Simulation summary

We ran HSE03 on trigonal GaBP2 (P3m1) and found that its calculated minimum vertical band gap is 1.539 eV.

When trigonal TiTaNbC3 (P3m1) is calculated with MACE-MPA-0 (machine-learned potential), the incompressibility is 319 GPa.